Within DFT (r2SCAN), monoclinic CuPd3F9 (Cc) is found to have an electron mass (along b) of 30 m_e and an electron mass (at 10° from the normal to the ab plane) of 32 m_e.
hexagonal MnPt3 (P6_3/mmc) was studied in DFT (r2SCAN), where its nearest neighbours (Pt–Pt) equals 2.74 Å and its nearest neighbours (Mn–Pt) equals 2.76 Å.
bandylite (Cu[B(OH)4]Cl) was studied in DFT (r2SCAN), where its net magnetic moment equals 0.0 μB per atom.
Within r²SCAN+rVV10, monoclinic C11H14O3S2 (P2_1) is found to have a mean Bader charge (C) of 0.02 e, a mean Bader charge (H) of 0.07 e, a mean Bader charge (O) of -1.32 e and a mean Bader charge (S) of 1.38 e.
Within r²SCAN+rVV10, orthorhombic YSn2Se4 (Cmcm) is found to have a volume of 26 Å³ per atom.
Within DFT (r2SCAN), tetragonal Ca2Pt4Ga3Sn (P-4m2) is found to have an interband ε2 (3 eV) of 7.1 and an interband ε2 (5 eV) of 6.7.
Within DFT (r2SCAN), monoclinic La8CoRuRh2 (P2/m) is found to have a states at the Fermi level of 0.77 per eV per atom.
orthorhombic BaTi3Nb4O17 (Cmcm) was studied in r²SCAN+SOC, where its valence spin splitting equals 0.00 meV, its valence spin splitting coefficient α equals 0.00 eV Å, its conduction spin splitting equals 0.00 meV and its conduction spin splitting coefficient α equals 0.00 eV Å.
Within r²SCAN shifted to the HSE06 gap, orthorhombic Sr2WO5 (Cmcm) is found to have an onset of direct absorption at 1 per μm of 4.99 eV, a calculated onset above band gap of 0.66 eV, an onset of direct absorption at 10 per μm of 5.11 eV, a direct absorption at 589 nm of 0.00 per μm and an efficiency of an ideal solar cell 0.5 μm thick by direct absorption of 0.0 %.
Within r²SCAN+rVV10, C12H9GdN2O8 (Cc) is found to have an electron mass within layers of 2.9 m_e, an electron density of states mass of 4.9 m_e, an effective density of conduction states at 300 K of 2.8e+20 per cm³, a distance to the next conduction band of its spin of 0.11 eV, a distance to the conduction bottom of the other spin of 0.01 eV and a hole mass of 6.3 m_e.
LaPtInGa2 (P4/nmm) was studied in DFT (r2SCAN), where its interband ε2 (0.5 eV) equals 47, its interband ε2 (0.75 eV) equals 31, its interband ε2 (1 eV) equals 24, its interband ε2 (1.25 eV) equals 22, its interband ε2 (1.5 eV) equals 31 and its interband ε2 (2 eV) equals 26.
Within DFT (r2SCAN), rhombohedral Pu2Os3Si (R-3m) is found to have a width of hyperbolic range of 0.00 eV and a mean interband ε2 from 800 to 2500 nm of 58.